Computed values

At the r2SCAN+rVV10 level, a surface Al atom (bonded to 5 O; 3.2 Å below the surface's top heavy atom; one of 3 alike) of amorphous Al2O3 surface with OH at an areal density of 7.2 nm⁻² (remark: one small patch, and a learned potential made the glass; the surface is metastable, as it has a lower form) shows a shortest bond length Al-O of 1.76 Å and a longest bond length Al-O of 2.16 Å.